Computed values

a free-standing (100) film of 6 cation layers cut from polar orthorhombic (Pca21) ZrO2, polar axis c, with 1 HCl taken up on each face per 26 Å² cell by r2SCAN+rVV10 (remark: not checked against measurements) => change from the bulk in the spacing between cation layers 1 and 2 (counted from the surface, mean of both faces) 0.7 %, change from the bulk in the spacing between cation layers 2 and 3 (counted from the surface, mean of both faces) 0.5 %, change from the bulk in the spacing between cation layers 3 and 4 (counted from the surface, mean of both faces) 0.4 %
isolated slab with 3 metal-atom layers built from bulk ferroelectric Pca21 HfO$_{2}$ in the (001) orientation, polar axis along c, 1×2 supercell, 1 O²⁻ transferred from the negative to the positive surface per 52 Å² by r2SCAN+rVV10 (remark: not checked against measurements; it may have no barrier to the lower form; only metastable) => change from the bulk in the spacing between cation layers 1 and 2 (counted from the polarization's positive face) 0.2 %, change from the bulk in the spacing between cation layers 2 and 3 (counted from the polarization's positive face) -1.4 %